* cubic Co3BSn (Pm-3m), neutral tin monovacancy, supercell of 35 atoms: r²SCAN density of electronic states g(E) within roughly 0.4 eV on either side of the Fermi level 0.507 states/eV per atom, spin polarization around the Fermi energy -16.49 %, net spin magnetic moment per cell 17.82 μ_B, largest single-site spin moment (m_max) 1.028 μ_B
* monoclinic Sc2Rh4ZnIn (C2/m): LDA density of electronic states g(E) within roughly 0.4 eV on either side of the Fermi level 0.371 states/eV per atom